GeSi₅Sn₂ [P3m1, No. 156], -0.8% biaxial strain parallel to (0001); DFT-HSE06 (remark: doubtful); calculated band-gap energy 0.31 eV